We ran r2SCAN on Sc<sub>6</sub>In<sub>2</sub>O [No. 225] and found that its first-step mass gain due to Mg uptake is 18.9 %. We ran r2SCAN on SrTaN<sub>2</sub> [No. 166] and found that its first-step mass gain due to Mg uptake is 1.6 %. We ran r2SCAN on ScNbBC [No. 63] and found that its first-step mass gain due to Mg uptake is 56.7 %. We ran r2SCAN on Hf10NiSnSb4 [I422] and found that its first-step mass gain due to Mg uptake is 1.5 %. We ran r2SCAN on KY<sub>4</sub>CoNi<sub>2</sub>C<sub>9</sub> [No. 31] and found that its first-step mass gain due to Mg uptake is 52.5 %. We ran r2SCAN+rVV10 on CaY6Te8 [Fm-3m] and found that its first-step mass gain due to Mg uptake is 3.0 %. We ran r2SCAN+rVV10 on YTaN2 [P63/mmc] and found that its first-step mass gain due to Mg uptake is 2.0 %.